{"compound": "TiSn2SSe5", "space_group": "P3m1", "method": "PBE+D3(BJ)", "formation energy [eV/atom]": -0.6}